Relaxed structures from a DFT study of these cases:
- (benzene)(1,3-cyclohexadiene)ruthenium adsorbed on bare cubic TaN(100), distorted
- the reaction Ru(C6H6)(chd) → C12H13Ru* + H* (by C-H scission, on the surface's metal atoms; Ru(C6H6)(chd) = (benzene)(1,3-cyclohexadiene)ruthenium) on bare cubic TaN(100), distorted

They can include metastable forms and reference structures, such as a clean host or a free molecule. Learned potentials proposed many of the starting structures, and made any amorphous part.

A slab (C12H14N48RuTa48), relaxed in r2SCAN+rVV10 with the first 32 atoms held:
123
Lattice="12.4087 0 0 0 12.4087 0 0 0 27.5" pbc="T T F"
N 0 0 6
N 3.102 0 6
N 6.204 0 6
N 9.306 0 6
Ta 1.551 1.551 6
Ta 4.653 1.551 6
Ta 7.755 1.551 6
Ta 10.858 1.551 6
N 0 3.102 6
N 3.102 3.102 6
N 6.204 3.102 6
N 9.306 3.102 6
Ta 1.551 4.653 6
Ta 4.653 4.653 6
Ta 7.755 4.653 6
Ta 10.858 4.653 6
N 0 6.204 6
N 3.102 6.204 6
N 6.204 6.204 6
N 9.306 6.204 6
Ta 1.551 7.755 6
Ta 4.653 7.755 6
Ta 7.755 7.755 6
Ta 10.858 7.755 6
N 0 9.306 6
N 3.102 9.306 6
N 6.204 9.306 6
N 9.306 9.306 6
Ta 1.551 10.858 6
Ta 4.653 10.858 6
Ta 7.755 10.858 6
Ta 10.858 10.858 6
N 4.592 1.359 8.108
N 10.814 1.38 8.118
N 1.558 1.745 8.11
N 7.783 1.738 8.133
Ta 3.306 3.105 8.139
Ta 6.035 3.078 8.132
N 1.578 4.472 8.145
N 7.736 4.478 8.06
N 10.863 4.857 8.119
Ta 2.962 6.204 8.081
Ta 6.32 6.204 8.128
N 10.862 7.55 8.119
N 1.578 7.935 8.145
N 7.737 7.93 8.059
Ta 3.306 9.302 8.138
Ta 6.036 9.33 8.132
N 1.558 10.662 8.111
N 7.782 10.669 8.133
N 4.592 11.048 8.108
N 10.815 11.028 8.118
Ta 9.114 12.407 8.129
Ta 0.119 -0.001 8.207
Ta 2.907 -0.001 8.193
Ta 6.284 -0.001 8.219
Ta 9.458 3.128 8.156
Ta 12.274 3.114 8.196
N 4.663 4.786 8.178
N 4.663 7.621 8.179
Ta 9.458 9.28 8.156
Ta 12.274 9.293 8.195
Ta 0.178 6.203 8.261
Ta 9.134 6.204 8.277
Ta 4.767 1.446 10.216
Ta 7.644 1.431 10.227
Ta 1.469 1.48 10.208
Ta 10.955 1.593 10.213
Ta 10.881 4.625 10.203
N 3.202 6.203 10.191
Ta 10.884 7.785 10.203
Ta 10.955 10.817 10.213
Ta 1.469 10.929 10.209
Ta 4.767 10.961 10.216
Ta 7.645 10.977 10.227
N 3.177 3.116 10.331
Ta 1.439 4.702 10.303
Ta 7.799 4.745 10.29
N 6.143 6.204 10.274
Ta 1.439 7.71 10.304
Ta 7.798 7.664 10.291
N 3.178 9.292 10.331
N 9.31 0 10.39
N 6.201 3.1 10.355
N 9.299 3.06 10.421
N 6.201 9.307 10.356
N 9.299 9.348 10.42
N 3.076 0 10.502
N 9.433 6.206 10.506
N 0.05 3.125 10.625
N 12.289 6.205 10.566
N 0.05 9.287 10.629
N 12.361 0.001 10.692
Ta 4.655 4.704 10.738
Ta 4.655 7.703 10.742
N 6.206 -0.001 10.943
Ru 2.741 6.204 12.215
C 7.214 4.943 12.598
C 7.22 7.457 12.594
C 5.708 4.888 12.653
C 5.713 7.517 12.654
C 5.022 6.204 12.779
C 7.842 6.198 12.759
H 7.749 4.093 13.02
H 0.234 4.914 12.965
H 8.908 6.195 12.969
H 0.227 7.468 12.973
H 7.757 8.302 13.024
H 5.328 4.181 13.396
C 1.053 5.479 13.398
C 1.05 6.906 13.404
H 5.337 8.226 13.398
H 4.331 6.206 13.62
H 2.312 3.798 13.814
H 2.299 8.59 13.834
C 2.213 4.872 13.952
C 2.206 7.515 13.963
C 2.808 5.419 15.234
C 2.8 6.96 15.242
H 3.824 5.035 15.361
H 3.813 7.352 15.377
H 2.238 5.031 16.087
H 2.223 7.333 16.096

A slab (C12H14N48RuTa48), relaxed in r2SCAN+rVV10 with the first 32 atoms held:
123
Lattice="12.4087 0 0 0 12.4087 0 0 0 27.5" pbc="T T F"
N 0 0 6
N 3.102 0 6
N 6.204 0 6
N 9.306 0 6
Ta 1.551 1.551 6
Ta 4.653 1.551 6
Ta 7.755 1.551 6
Ta 10.858 1.551 6
N 0 3.102 6
N 3.102 3.102 6
N 6.204 3.102 6
N 9.306 3.102 6
Ta 1.551 4.653 6
Ta 4.653 4.653 6
Ta 7.755 4.653 6
Ta 10.858 4.653 6
N 0 6.204 6
N 3.102 6.204 6
N 6.204 6.204 6
N 9.306 6.204 6
Ta 1.551 7.755 6
Ta 4.653 7.755 6
Ta 7.755 7.755 6
Ta 10.858 7.755 6
N 0 9.306 6
N 3.102 9.306 6
N 6.204 9.306 6
N 9.306 9.306 6
Ta 1.551 10.858 6
Ta 4.653 10.858 6
Ta 7.755 10.858 6
Ta 10.858 10.858 6
Ta 2.907 0.024 8.14
N 4.636 1.375 8.118
N 10.858 1.378 8.127
N 7.759 1.711 8.108
N 1.557 1.755 8.118
Ta 3.304 3.104 8.143
Ta 9.471 3.108 8.078
N 1.563 4.454 8.119
N 7.755 4.494 8.094
N 4.629 4.841 8.108
N 10.867 4.821 8.112
Ta 2.906 6.192 8.139
Ta 9.155 6.194 8.134
N 4.629 7.562 8.112
N 10.856 7.592 8.143
N 1.604 7.937 8.112
N 7.772 7.93 8.139
Ta 3.324 9.307 8.139
Ta 9.465 9.313 8.116
N 1.613 10.681 8.107
N 7.764 10.683 8.141
N 10.859 11.03 8.144
N 4.618 11.056 8.109
Ta 9.151 12.405 8.126
Ta 0.138 0.007 8.234
Ta 6.08 3.112 8.224
Ta 0.133 6.193 8.239
Ta 6.066 9.311 8.2
Ta 12.33 9.312 8.229
Ta 6.313 0.006 8.263
Ta 12.267 3.108 8.296
Ta 6.319 6.196 8.267
Ta 1.479 1.521 10.213
Ta 4.764 1.482 10.22
N 9.252 3.08 10.179
Ta 1.476 4.729 10.214
Ta 4.763 4.687 10.212
Ta 4.762 7.698 10.22
Ta 7.654 7.66 10.232
Ta 1.444 7.826 10.223
Ta 10.983 7.875 10.242
Ta 1.445 10.822 10.222
Ta 10.98 10.766 10.242
Ta 4.753 10.887 10.216
Ta 7.649 10.942 10.236
Ta 7.676 1.459 10.307
Ta 10.929 1.684 10.283
N 3.151 3.103 10.344
Ta 7.721 4.722 10.343
N 9.331 6.255 10.338
N 9.316 12.371 10.325
Ta 10.899 4.566 10.359
N 3.077 6.225 10.398
N 3.136 9.306 10.366
N 9.314 9.315 10.351
N 3.074 12.399 10.4
N 6.21 3.095 10.504
N 12.365 0.011 10.601
N 0.144 3.128 10.632
N 12.363 6.224 10.597
N 6.236 9.298 10.574
N 6.176 6.2 10.797
N 6.158 12.374 10.822
N 0.044 9.324 10.87
C 10.077 4.241 12.51
C 8.511 4.373 12.509
C 8.329 1.824 12.644
C 9.813 1.72 12.732
C 10.606 2.892 12.811
H 10.257 0.744 12.91
H 7.775 0.969 13.035
H 11.667 2.791 13.012
C 7.817 3.163 12.998
H 10.569 5.005 13.119
H 8.183 5.251 13.073
H 6.747 3.245 13.174
Ru 9.133 2.802 14.544
H 8.536 0.353 15.719
C 8.882 1.341 16.018
H 6.812 2.166 16.028
C 7.871 2.354 16.169
H 10.214 4.786 16.241
C 8.368 3.674 16.32
C 9.802 3.782 16.301
H 7.699 4.528 16.291
H 10.875 0.723 16.468
H 11.67 2.859 16.785
C 10.103 1.354 16.915
C 10.627 2.791 17.104
H 9.856 0.896 17.882
H 10.612 3.071 18.165

A slab (C12H14N48RuTa48), relaxed in r2SCAN+rVV10 with the first 32 atoms held:
123
Lattice="12.4087 0 0 0 12.4087 0 0 0 27.5" pbc="T T F"
N 0 0 6
N 3.102 0 6
N 6.204 0 6
N 9.306 0 6
Ta 1.551 1.551 6
Ta 4.653 1.551 6
Ta 7.755 1.551 6
Ta 10.858 1.551 6
N 0 3.102 6
N 3.102 3.102 6
N 6.204 3.102 6
N 9.306 3.102 6
Ta 1.551 4.653 6
Ta 4.653 4.653 6
Ta 7.755 4.653 6
Ta 10.858 4.653 6
N 0 6.204 6
N 3.102 6.204 6
N 6.204 6.204 6
N 9.306 6.204 6
Ta 1.551 7.755 6
Ta 4.653 7.755 6
Ta 7.755 7.755 6
Ta 10.858 7.755 6
N 0 9.306 6
N 3.102 9.306 6
N 6.204 9.306 6
N 9.306 9.306 6
Ta 1.551 10.858 6
Ta 4.653 10.858 6
Ta 7.755 10.858 6
Ta 10.858 10.858 6
Ta 2.905 0.015 8.092
Ta 9.15 0.004 8.125
N 4.661 1.365 8.078
N 10.848 1.374 8.144
N 1.544 1.733 8.106
N 7.748 1.731 8.12
Ta 9.453 3.097 8.113
N 1.56 4.45 8.108
N 7.768 4.487 8.139
N 4.573 4.831 8.111
N 10.837 4.826 8.137
Ta 2.869 6.199 8.149
Ta 9.144 6.213 8.116
N 4.582 7.572 8.111
N 10.842 7.586 8.139
N 7.755 7.928 8.148
N 1.586 7.951 8.108
Ta 9.45 9.302 8.114
N 1.581 10.681 8.11
N 7.752 10.685 8.128
N 10.839 11.023 8.145
N 4.653 11.056 8.081
Ta 3.295 3.071 8.163
Ta 6.043 3.111 8.206
Ta 0.132 6.207 8.203
Ta 6.268 6.207 8.217
Ta 3.314 9.329 8.157
Ta 6.048 9.308 8.224
Ta 12.322 9.317 8.246
Ta 0.146 12.406 8.249
Ta 6.303 0.007 8.299
Ta 12.3 3.081 8.277
Ta 7.659 1.466 10.219
Ta 10.956 1.661 10.243
Ta 10.951 4.57 10.228
Ta 1.456 4.657 10.21
Ta 4.768 4.737 10.224
Ta 7.615 4.756 10.238
Ta 7.614 7.643 10.247
Ta 4.764 7.667 10.228
Ta 1.432 7.817 10.221
Ta 10.964 7.864 10.24
Ta 10.964 10.754 10.248
Ta 7.661 10.93 10.222
N 3.082 12.374 10.189
Ta 1.495 1.536 10.342
Ta 4.664 1.552 10.329
N 3.108 3.166 10.342
N 3.109 9.259 10.337
Ta 1.446 10.853 10.267
Ta 4.692 10.852 10.294
N 9.296 3.111 10.36
N 3.063 6.217 10.379
N 9.287 6.203 10.352
N 9.301 9.304 10.36
N 9.289 12.407 10.368
N 6.166 -0.001 10.633
N 12.311 0.007 10.561
N 6.222 3.107 10.572
N 12.353 6.215 10.581
N 6.239 9.286 10.587
N 0.049 3.118 10.745
N 6.182 6.2 10.946
N 0.017 9.303 10.87
C 2.318 1.151 12.512
C 3.887 1.267 12.492
C 4.042 11.131 12.642
C 2.555 11.04 12.739
C 1.78 12.223 12.827
H 2.099 10.071 12.926
C 4.558 0.058 13.017
H 4.222 2.154 13.041
H 4.587 10.268 13.029
H 0.717 12.133 13.018
H 1.835 1.925 13.117
H 5.627 0.128 13.202
Ru 3.246 12.097 14.554
H 3.91 9.653 15.702
C 3.545 10.631 16.01
H 5.596 11.501 16.015
C 4.535 11.665 16.167
C 2.578 0.647 16.324
C 4.013 0.563 16.334
H 4.665 1.43 16.305
H 2.147 1.645 16.28
H 1.567 9.971 16.464
H 0.731 12.088 16.801
C 2.329 10.614 16.914
C 1.775 12.039 17.117
H 2.589 10.153 17.875
H 1.787 12.307 18.181

A slab (C12H14N48RuTa48), relaxed in r2SCAN+rVV10 with the first 32 atoms held:
123
Lattice="12.4087 0 0 0 12.4087 0 0 0 27.5" pbc="T T F"
N 0 0 6
N 3.102 0 6
N 6.204 0 6
N 9.306 0 6
Ta 1.551 1.551 6
Ta 4.653 1.551 6
Ta 7.755 1.551 6
Ta 10.858 1.551 6
N 0 3.102 6
N 3.102 3.102 6
N 6.204 3.102 6
N 9.306 3.102 6
Ta 1.551 4.653 6
Ta 4.653 4.653 6
Ta 7.755 4.653 6
Ta 10.858 4.653 6
N 0 6.204 6
N 3.102 6.204 6
N 6.204 6.204 6
N 9.306 6.204 6
Ta 1.551 7.755 6
Ta 4.653 7.755 6
Ta 7.755 7.755 6
Ta 10.858 7.755 6
N 0 9.306 6
N 3.102 9.306 6
N 6.204 9.306 6
N 9.306 9.306 6
Ta 1.551 10.858 6
Ta 4.653 10.858 6
Ta 7.755 10.858 6
Ta 10.858 10.858 6
N 7.753 4.469 8.04
Ta 9.147 0.013 8.114
N 4.59 1.369 8.112
N 10.832 1.39 8.15
N 1.603 1.748 8.104
Ta 9.449 3.129 8.141
N 1.602 4.495 8.112
N 10.863 4.839 8.133
N 4.641 4.866 8.082
Ta 9.128 6.206 8.14
N 4.677 7.558 8.076
N 10.853 7.591 8.113
N 1.589 7.95 8.105
Ta 9.414 9.281 8.131
N 1.6 10.671 8.115
N 7.758 10.696 8.115
N 10.823 11.027 8.136
N 4.588 11.056 8.098
Ta 0.13 0.006 8.181
Ta 2.878 0.005 8.162
Ta 6.288 0.017 8.216
N 7.767 1.736 8.152
Ta 3.311 3.121 8.171
Ta 6.067 3.112 8.23
Ta 12.322 3.109 8.219
Ta 0.15 6.218 8.189
Ta 2.913 6.226 8.154
Ta 6.402 6.203 8.178
N 7.741 7.906 8.153
Ta 3.304 9.294 8.18
Ta 6.067 9.302 8.2
Ta 12.319 9.318 8.219
Ta 4.772 1.488 10.228
Ta 1.447 1.641 10.223
Ta 10.994 1.66 10.249
Ta 11.013 4.531 10.232
Ta 1.445 4.576 10.223
Ta 4.745 4.614 10.179
Ta 1.441 7.835 10.224
Ta 4.678 7.854 10.178
Ta 10.97 7.882 10.225
Ta 1.442 10.765 10.233
Ta 10.992 10.771 10.232
Ta 4.76 10.947 10.206
Ta 7.635 10.964 10.21
Ta 7.641 1.43 10.256
Ta 7.711 4.741 10.333
N 3.071 6.21 10.347
N 9.345 6.291 10.29
N 3.068 0.002 10.362
N 3.149 3.098 10.425
N 9.335 3.089 10.37
N 6.158 6.296 10.432
N 9.276 9.278 10.366
N 9.307 12.405 10.352
N 12.39 0 10.548
N 12.396 6.213 10.532
N 3.128 9.344 10.464
N 6.28 9.254 10.484
N 6.249 3.072 10.55
N 6.175 0.003 10.894
N 0.027 3.1 10.937
Ta 7.784 7.626 10.865
N 0.014 9.311 10.929
H 10.016 5.459 12.499
H 7.206 10.127 12.467
C 7.819 4.877 12.568
H 5.763 5.804 12.761
H 9.753 9.772 12.798
H 7.748 3.821 12.905
C 9.093 5.507 13.079
C 6.75 5.735 13.212
C 7.627 9.664 13.354
Ru 8.051 7.568 13.57
C 9.032 9.517 13.566
H 5.723 9.091 14.134
C 9.235 5.872 14.414
C 6.785 9.137 14.369
C 6.818 6.038 14.592
H 10.212 6.099 14.823
C 9.373 8.913 14.79
H 10.408 8.608 14.912
H 5.937 6.364 15.134
C 8.075 6.064 15.233
C 7.119 9.349 15.83
C 8.636 9.288 16.059
H 6.716 10.315 16.158
H 8.17 6.349 16.271
H 6.61 8.591 16.43
H 9.012 10.26 16.402
H 8.882 8.577 16.851

A slab (C12H14N48RuTa48), relaxed in r2SCAN+rVV10 with the first 32 atoms held:
123
Lattice="12.4087 0 0 0 12.4087 0 0 0 27.5" pbc="T T F"
N 0 0 6
N 3.102 0 6
N 6.204 0 6
N 9.306 0 6
Ta 1.551 1.551 6
Ta 4.653 1.551 6
Ta 7.755 1.551 6
Ta 10.858 1.551 6
N 0 3.102 6
N 3.102 3.102 6
N 6.204 3.102 6
N 9.306 3.102 6
Ta 1.551 4.653 6
Ta 4.653 4.653 6
Ta 7.755 4.653 6
Ta 10.858 4.653 6
N 0 6.204 6
N 3.102 6.204 6
N 6.204 6.204 6
N 9.306 6.204 6
Ta 1.551 7.755 6
Ta 4.653 7.755 6
Ta 7.755 7.755 6
Ta 10.858 7.755 6
N 0 9.306 6
N 3.102 9.306 6
N 6.204 9.306 6
N 9.306 9.306 6
Ta 1.551 10.858 6
Ta 4.653 10.858 6
Ta 7.755 10.858 6
Ta 10.858 10.858 6
N 4.606 1.338 8.116
N 10.793 1.468 8.138
N 1.58 1.743 8.097
N 7.771 1.718 8.118
Ta 5.998 3.095 8.141
Ta 9.349 3.258 8.14
N 1.59 4.475 8.1
N 7.633 4.538 8.117
N 4.598 4.814 8.125
N 10.96 4.816 8.122
Ta 9.215 6.09 8.149
N 4.619 7.569 8.105
N 10.848 7.597 8.13
N 7.789 7.832 8.122
N 1.605 7.965 8.093
Ta 3.328 9.304 8.141
Ta 9.443 9.329 8.115
N 1.594 10.699 8.099
N 7.751 10.666 8.146
N 4.608 11.038 8.101
Ta 9.172 12.384 8.104
Ta 0.139 0.028 8.194
Ta 2.884 0.023 8.165
Ta 3.304 3.079 8.156
Ta 0.186 6.226 8.203
Ta 2.904 6.213 8.169
Ta 6.051 9.273 8.191
Ta 12.326 9.322 8.228
N 10.864 11.044 8.154
Ta 6.294 12.388 8.228
Ta 12.335 3.11 8.262
Ta 6.284 6.178 8.327
Ta 4.761 1.41 10.222
Ta 7.609 1.409 10.219
Ta 1.422 1.631 10.221
Ta 10.964 1.686 10.237
Ta 1.441 4.592 10.229
Ta 10.974 4.574 10.232
Ta 1.417 7.852 10.22
Ta 10.978 7.886 10.228
Ta 10.981 10.75 10.244
Ta 1.423 10.796 10.218
Ta 4.767 10.943 10.21
Ta 7.636 10.969 10.242
N 9.287 0.001 10.346
N 3.128 3.091 10.324
Ta 4.83 4.782 10.291
N 9.391 6.303 10.278
Ta 4.8 7.625 10.297
N 3.118 9.328 10.307
N 9.325 9.328 10.345
N 6.161 3.058 10.386
N 9.288 3.077 10.36
N 3.079 6.199 10.375
Ta 7.611 7.581 10.372
N 3.05 12.395 10.387
N 12.352 0.026 10.542
N 6.246 9.298 10.454
Ta 7.759 4.672 10.565
N 12.389 6.219 10.55
N 0.027 3.117 10.894
N 0.029 9.326 10.918
N 6.189 12.386 10.947
N 6.184 6.218 11.127
H 3.683 8.328 12.205
C 8.587 5 12.623
C 7.484 4.087 12.719
H 9.606 4.598 12.698
H 7.688 3.019 12.843
H 5.785 9.704 12.809
C 4.345 8.046 13.027
Ru 6.139 6.792 13.202
H 9.169 7.053 13.189
C 8.397 6.298 13.314
C 5.417 8.902 13.437
H 5.434 3.993 13.537
C 6.339 4.598 13.516
H 3.337 6.226 13.532
C 4.064 6.951 13.898
C 7.719 6.273 14.568
C 6.033 8.536 14.643
C 6.632 5.362 14.693
H 6.962 9.047 14.886
H 7.97 6.946 15.378
C 4.017 7.222 15.388
H 6.04 5.319 15.598
H 3.088 7.755 15.626
C 5.235 8.046 15.829
H 3.969 6.278 15.937
H 4.923 8.913 16.424
H 5.885 7.458 16.484

A slab (C12H14N48RuTa48), relaxed in r2SCAN+rVV10 with the first 32 atoms held:
123
Lattice="12.4087 0 0 0 12.4087 0 0 0 27.5" pbc="T T F"
N 0 0 6
N 3.102 0 6
N 6.204 0 6
N 9.306 0 6
Ta 1.551 1.551 6
Ta 4.653 1.551 6
Ta 7.755 1.551 6
Ta 10.858 1.551 6
N 0 3.102 6
N 3.102 3.102 6
N 6.204 3.102 6
N 9.306 3.102 6
Ta 1.551 4.653 6
Ta 4.653 4.653 6
Ta 7.755 4.653 6
Ta 10.858 4.653 6
N 0 6.204 6
N 3.102 6.204 6
N 6.204 6.204 6
N 9.306 6.204 6
Ta 1.551 7.755 6
Ta 4.653 7.755 6
Ta 7.755 7.755 6
Ta 10.858 7.755 6
N 0 9.306 6
N 3.102 9.306 6
N 6.204 9.306 6
N 9.306 9.306 6
Ta 1.551 10.858 6
Ta 4.653 10.858 6
Ta 7.755 10.858 6
Ta 10.858 10.858 6
N 4.633 1.37 8.11
N 10.859 1.381 8.127
N 1.555 1.749 8.088
N 7.775 1.721 8.139
Ta 3.308 3.11 8.092
Ta 9.47 3.107 8.123
N 1.552 4.47 8.095
N 7.767 4.476 8.137
N 4.659 4.835 8.096
N 10.858 4.84 8.119
Ta 9.155 6.204 8.116
N 4.64 7.555 8.111
N 10.843 7.591 8.138
N 1.625 7.934 8.111
N 7.773 7.931 8.138
Ta 3.32 9.307 8.141
Ta 9.472 9.318 8.113
N 1.616 10.681 8.118
N 7.766 10.688 8.134
N 4.633 11.058 8.113
Ta 9.16 12.403 8.119
Ta 0.149 0.001 8.225
Ta 2.9 0.02 8.152
Ta 0.157 6.213 8.206
Ta 2.904 6.179 8.157
Ta 6.073 9.306 8.218
Ta 12.343 9.312 8.219
N 10.857 11.034 8.151
Ta 6.303 0.018 8.268
Ta 6.056 3.096 8.254
Ta 12.309 3.122 8.285
Ta 6.315 6.185 8.273
Ta 1.489 1.529 10.236
Ta 7.658 1.466 10.235
Ta 10.94 1.616 10.223
N 3.109 3.068 10.194
Ta 10.955 4.562 10.221
Ta 7.655 4.755 10.232
Ta 7.662 7.684 10.228
Ta 1.437 7.831 10.223
Ta 4.744 7.784 10.211
Ta 10.994 7.856 10.238
Ta 1.438 10.761 10.234
Ta 4.751 10.853 10.216
Ta 7.667 10.946 10.23
Ta 4.734 1.58 10.314
Ta 1.514 4.609 10.338
Ta 4.7 4.639 10.338
N 3.088 6.253 10.321
Ta 10.999 10.738 10.252
N 3.086 12.365 10.328
N 9.319 3.101 10.369
N 9.309 6.213 10.359
N 3.133 9.31 10.404
N 9.323 9.303 10.358
N 9.31 12.405 10.368
N 6.294 3.113 10.579
N 12.387 6.203 10.567
N 6.265 9.316 10.619
N 12.372 12.383 10.594
N 0.012 3.076 10.663
N 6.145 6.224 10.713
N 6.164 12.394 10.742
N 0.02 9.295 10.951
C 2.356 4.265 12.515
C 3.925 4.385 12.496
C 4.106 1.846 12.65
C 2.622 1.753 12.781
C 1.847 2.93 12.883
H 2.178 0.783 12.985
H 4.663 0.987 13.025
C 4.629 3.187 12.999
H 4.265 5.283 13.02
H 0.786 2.829 13.085
H 1.881 5.043 13.122
H 5.702 3.27 13.152
Ru 3.358 2.833 14.57
H 3.97 0.384 15.732
C 3.636 1.374 16.037
H 5.712 2.188 16.012
C 4.656 2.382 16.173
C 4.17 3.703 16.332
C 2.736 3.82 16.34
H 4.843 4.552 16.289
H 2.329 4.827 16.289
H 1.648 0.77 16.526
H 0.874 2.909 16.868
C 2.434 1.394 16.96
C 1.923 2.835 17.162
H 2.696 0.931 17.92
H 1.966 3.113 18.223

A slab (C12H14N48RuTa48), relaxed in r2SCAN+rVV10 with the first 32 atoms held:
123
Lattice="12.4087 0 0 0 12.4087 0 0 0 27.5" pbc="T T F"
N 0 0 6
N 3.102 0 6
N 6.204 0 6
N 9.306 0 6
Ta 1.551 1.551 6
Ta 4.653 1.551 6
Ta 7.755 1.551 6
Ta 10.858 1.551 6
N 0 3.102 6
N 3.102 3.102 6
N 6.204 3.102 6
N 9.306 3.102 6
Ta 1.551 4.653 6
Ta 4.653 4.653 6
Ta 7.755 4.653 6
Ta 10.858 4.653 6
N 0 6.204 6
N 3.102 6.204 6
N 6.204 6.204 6
N 9.306 6.204 6
Ta 1.551 7.755 6
Ta 4.653 7.755 6
Ta 7.755 7.755 6
Ta 10.858 7.755 6
N 0 9.306 6
N 3.102 9.306 6
N 6.204 9.306 6
N 9.306 9.306 6
Ta 1.551 10.858 6
Ta 4.653 10.858 6
Ta 7.755 10.858 6
Ta 10.858 10.858 6
N 10.881 4.881 8.038
N 4.647 1.346 8.13
N 10.818 1.378 8.131
N 1.426 1.739 8.096
Ta 6.035 3.055 8.115
N 7.662 4.447 8.075
N 1.427 4.477 8.095
N 4.702 4.807 8.142
N 4.636 7.523 8.132
N 10.805 7.547 8.11
N 1.664 7.937 8.095
N 7.851 7.927 8.086
Ta 3.342 9.281 8.144
Ta 9.548 9.316 8.121
N 7.817 10.643 8.132
N 1.629 10.664 8.099
N 4.575 11.055 8.12
Ta 9.118 12.402 8.083
Ta 2.904 0.028 8.172
N 7.715 1.661 8.155
Ta 3.157 3.098 8.185
Ta 9.429 3.117 8.171
Ta 12.134 3.107 8.151
Ta 9.126 6.145 8.215
Ta 2.95 6.154 8.167
Ta 6.383 6.206 8.211
Ta 0.16 6.253 8.179
Ta 6.142 9.291 8.171
Ta 12.325 9.3 8.192
N 10.859 11.037 8.189
Ta 6.344 12.348 8.159
Ta 0.121 12.38 8.222
N 9.284 0.033 10.163
Ta 1.631 1.648 10.207
Ta 4.483 1.66 10.225
Ta 4.496 4.543 10.231
Ta 1.649 4.572 10.2
Ta 1.497 7.783 10.187
Ta 4.78 7.833 10.226
Ta 7.663 7.798 10.197
Ta 10.997 7.87 10.204
Ta 4.762 10.763 10.208
Ta 1.47 10.883 10.198
N 9.22 2.915 10.306
Ta 7.854 4.629 10.288
Ta 10.708 4.582 10.307
N 9.329 9.288 10.28
Ta 7.645 10.792 10.294
N 6.152 0.074 10.403
N 6.131 3.07 10.358
N 12.402 3.1 10.37
N 12.402 6.148 10.421
N 3.117 6.254 10.446
N 9.353 6.347 10.365
N 3.141 9.301 10.402
Ta 10.957 10.782 10.386
N 0.017 0.105 10.502
N 6.174 6.14 10.459
N 3.113 12.358 10.454
Ta 10.814 1.566 10.685
N 0.117 9.303 10.715
Ta 7.739 1.485 10.776
N 6.22 9.281 10.822
N 3.052 3.105 10.936
Ru 9.258 12.015 12.154
H 10.646 8.351 12.527
H 8.335 8.458 12.474
C 10.555 2.524 12.647
C 7.983 4.008 12.617
C 10.497 4.038 12.561
C 7.946 2.507 12.693
C 9.221 4.665 12.7
C 9.261 1.823 12.944
H 9.211 5.737 12.877
H 7.116 4.553 12.985
H 11.318 4.582 13.028
C 10.787 10.481 13.044
H 11.876 10.532 12.986
H 11.331 2.181 13.339
C 8.734 9.036 13.328
C 10.261 9.069 13.285
H 7.195 2.146 13.402
H 7.053 10.449 13.402
C 8.139 10.431 13.353
H 9.273 1.352 13.921
C 10.229 11.461 13.963
H 8.39 8.49 14.215
H 10.674 8.69 14.228
C 8.822 11.397 14.163
H 10.847 12.18 14.49
H 8.305 12.091 14.818
